- clean (111) surface of copper, surface Cu atom (bonded to 9 Cu, and to O of the adsorbate; 0.1 Å above the adsorbate-free surface's top heavy atom) beside intact adsorbed acetone, at a coverage of 1.14/nm²: RPBE ΔSCF on r2SCAN+rVV10 geometries core-level Cu 2p3/2 binding energy (from the Fermi level, calibrated to one measured line) 932.47 eV, core-level Cu 2p3/2 binding-energy shift (relative to the substrate's own line) -0.34 eV